* In4Ga2Sb5As [P3m1]: DFT-r2SCAN volume 32.0 Å³/atom
* Ti2Te [P6_3/mmc]: PET-OMAD-S (machine-learned potential) lowest optical phonon at the zone centre (negative if imaginary) 75.09 cm⁻¹
* NbTa2C2 [R-3m]: DFT-r2SCAN volume 12.8 Å³/atom
* LaYGaAl [F-43m]: r2SCAN+D3(BJ) formation energy -0.53 eV/atom
* HfZrN2 [P4/mmm]: DFT (LDA) volume 11.4 Å³/atom
* Cs3TaO2S2 [Imm2]: PBEsol+U mean electron effective mass 0.53 m_e
* Hg3ZnSTe3 [Amm2]: DFT (LDA) volume 29.8 Å³/atom
* Cd2Al2Se5 [P-3m1]: SevenNet-l3i5+D3(BJ) (machine-learned potential) shear modulus (Hill average) 17.18 GPa, Young's modulus (Hill average) 45.04 GPa, elastic constant C11 75.65 GPa, elastic constant C12 38.09 GPa, elastic constant C13 22.48 GPa, elastic constant C33 51.97 GPa
* TiCuZnAl [F-43m]: HSE03+SOC density of states within about 0.2 eV of the Fermi level 0.385 states/eV per atom, mean Fermi velocity 4.396 10⁵ m/s
* TaZrCrRu [P4mm], cell parameters taken from TaNbCrRu: DFT (LDA) net magnetic moment 0.08 μB/atom
* Y2InCu3O6 [C2/m], P = 12 GPa: DD-RSH-CAM+SOC calculated smallest direct gap 4.349 eV
* Zn2GeSiSbAs3 [P1]: DFT-r2SCAN density 5.127 g/cm³, mean distance to the nearest neighbour 2.427 Å, lattice constant a 5.745 Å, lattice constant b 5.768 Å, lattice constant c 6.939 Å, mean distance from As to its 4 nearest neighbours 2.442 Å
* AlP3 [R-3m]: DFT-HSE06 (remark: doubtful: it includes the strain energy of another functional's geometry) formation energy -0.25 eV/atom
* FeNiSi2 [P4/mmm]: DFT-HSE06 formation energy -0.19 eV/atom
* NbPt6Ga [P4/mmm]: MACE-MPA-0 (machine-learned potential) bulk modulus 233 GPa
* Ti2Sn [I4/mmm]: DFT-PBEsol resistivity times mean free path, ρλ (in the basal plane) 19.58 10⁻¹⁶ Ω m², resistivity times mean free path, ρλ (along c) 11.93 10⁻¹⁶ Ω m²